When PaTaO5 (C2/c) is calculated with r²SCAN, the electron effective mass m_e* along the c direction is 0.70 m_e and the electron effective mass m_e* along the b direction is 0.78 m_e.
When La2NiSb2 (P63/mmc) is calculated with r²SCAN+rVV10, the elastic modulus c11 is 118 GPa, the elastic modulus c12 is 64.5 GPa, the elastic modulus c13 is 53.1 GPa, the elastic modulus c33 is 103 GPa and the elastic modulus c44 is 50.6 GPa.
When LaMg6Zn2 (P4/mmm) is calculated with r²SCAN, the La 5d orbital occupancy per atom is 2.9, the centre of gravity of the occupied La 5d states with respect to the Fermi energy is -1.34 eV, the La 4f orbital occupancy per atom is 0.1, the centre of gravity of the occupied La 4f states with respect to the Fermi energy is -0.99 eV, the Zn 3d orbital occupancy per atom is 10 and the centre of gravity of the occupied Zn 3d states with respect to the Fermi energy is -7.23 eV.
We ran r²SCAN on RuIrZn (I4mm) and found that its cell volume per atom is 13.9 Å³/atom.
When Fe2Pd8Ag (C2/m) is calculated with r²SCAN, the ρ × λ (worst axis) is 18.5 ×10⁻¹⁶ Ω m² and the current spin polarization is 62 %.
We ran r²SCAN on Fe2NiPt9 (P4/mmm) and found that its distance between the nearest iron and platinum atoms is 2.70 Å, its distance between the nearest nickel and platinum atoms is 2.74 Å and its nearest-neighbour Pt–Pt distance is 2.74 Å.
We ran r²SCAN on Ta4V2Si5 (Ibam) and found that its C_abs/V of a small sphere in water (400–700 nm) is 13 μm²/μm³ and its C_abs/V of a small sphere in water (700–1350 nm) is 5.2 μm²/μm³.
When SrPdCu2Ga4 (R-3m) is calculated with r²SCAN, the cell volume per atom is 18.0 Å³/atom.